Computed values

polar orthorhombic (Pca21) ZrO₂ with Ga on 6.25% of the cation sites and compensating vacancies on 1.56% of the O sites, polar-phase (001) in-plane lattice, ε∥ = 0%, this phase in its lowest-energy epitaxial orientation, single quasirandom Zr₃₀Ga₂O₆₃ supercell
functional: GGA-PBEsol
remark: not checked against measurements
relative energy (polar Pca2_1 film = 0): 0.0 meV per formula unit

La-doped m-HfO₂ (P21/c), 6.25 cat% La, with 1.56% compensating O vacancies, polar-phase (001) in-plane lattice, ε∥ = +3%, this phase in its lowest-energy epitaxial orientation, single quasirandom Hf₃₀La₂O₆₃ supercell
functional: HSE06 on r²SCAN+rVV10 geometries
remark: not checked against measurements
relative energy (polar Pca2_1 film = 0): -88.8 meV per formula unit

t-phase Hf₀.₅Zr₀.₅O₂ (P42/nmc) with 6.25% Er (cation-site basis) and 1.56% compensating O vacancies (O-site basis), polar-phase (111) in-plane lattice, ε∥ = +2%, this phase in its lowest-energy epitaxial orientation, single quasirandom Hf₁₅Zr₁₅Er₂O₆₃ supercell
functional: DFT-LDA
remark: the same calculation in r2SCAN+rVV10 missed its lab check; the tetragonal cell is distorted, and is tetragonal only on average
relative energy (polar Pca2_1 film = 0): -1.8 meV per formula unit

polar orthorhombic (Pca21) ZrO₂ with Nd on 6.25% of the cation sites and compensating vacancies on 1.56% of the O sites, polar-phase (001) in-plane lattice, ε∥ = -2%, this phase in its lowest-energy epitaxial orientation, single quasirandom Zr₃₀Nd₂O₆₃ supercell
functional: HSE06 on r²SCAN+rVV10 geometries
remark: not checked against measurements
relative energy (polar Pca2_1 film = 0): -21.1 meV per formula unit

tetragonal ZrO₂ (P42/nmc), on a (011) polar-phase template at +2% epitaxial strain, each phase in its own minimum-energy orientation
functional: r²SCAN+rVV10
remark: this method missed its lab check
relative energy (polar Pca2_1 film = 0): 39.3 meV per formula unit

polar orthorhombic (Pca21) ZrO2 with Sn on 6.25% of the cation sites, clamped to the polar phase's (001) plane at 0% biaxial strain, in its own lowest orientation, one quasi-random Zr30Sn2O64 cell
functional: DFT-LDA
remark: not checked against measurements
relative energy (polar Pca2_1 film = 0): 0.0 meV per formula unit

antipolar Pbca-ZrO₂ with 6.25% of the host cations replaced by indium and 1.56% of the oxygen sites left vacant to compensate, polar-phase (001) in-plane lattice, ε∥ = -2%, this phase in its lowest-energy epitaxial orientation, single quasirandom Zr₃₀In₂O₆₃ supercell
functional: DFT-LDA
remark: not checked against measurements
relative energy (polar Pca2_1 film = 0): -42.5 meV per formula unit

Hf₀.₅Zr₀.₅O₂ with the monoclinic P21/c crystal structure, polar-phase (101) in-plane lattice, ε∥ = -3%, this phase in its lowest-energy epitaxial orientation, single quasirandom Hf₁₆Zr₁₆O₆₄ supercell
functional: r²SCAN
remark: not checked against measurements; the monoclinic phase is strongly distorted
relative energy (polar Pca2_1 film = 0): -23.0 meV per formula unit

antipolar Pbca-Hf₀.₅Zr₀.₅O₂ with 6.25% of the host cations replaced by strontium and 3.12% of the oxygen sites left vacant to compensate, polar-phase (001) in-plane lattice, ε∥ = 0%, this phase in its lowest-energy epitaxial orientation, single quasirandom Hf₁₅Zr₁₅Sr₂O₆₂ supercell
functional: GGA-PBEsol
remark: not checked against measurements
relative energy (polar Pca2_1 film = 0): -17.8 meV per formula unit

Er-doped m-HfO₂ (P21/c), 6.25 cat% Er, with 1.56% compensating O vacancies, polar-phase (001) in-plane lattice, ε∥ = -2%, this phase in its lowest-energy epitaxial orientation, single quasirandom Hf₃₀Er₂O₆₃ supercell
functional: DFT-LDA
remark: not checked against measurements
relative energy (polar Pca2_1 film = 0): -22.7 meV per formula unit

vacancy-compensated N-doped tetragonal ZrO₂ (P42/nmc), with N on 3.12% of anion sites and vacancies on 1.56% of O sites, coherent with the polar phase's (111) plane at +2% biaxial strain, in its own energetically preferred orientation, Zr₃₂O₆₁N₂ simulation cell
functional: r²SCAN
remark: the same calculation in r2SCAN+rVV10 missed its lab check; the tetragonal cell is distorted, and is tetragonal only on average
relative energy (polar Pca2_1 film = 0): 2.1 meV per formula unit